Simulation summary

According to DFT-PBEsol, PtNi3Al4 (space group R3) (+0.5% uniaxial strain along [0001]) has a lattice constant a of 6.572 Å, a lattice constant c of 8.146 Å, a density of 7.832 g/cm³, a mean distance to the nearest neighbour of 2.422 Å, a shortest distance from Ni to its first shell of neighbours of 2.412 Å and a longest distance from Ni to its first shell of neighbours of 2.900 Å.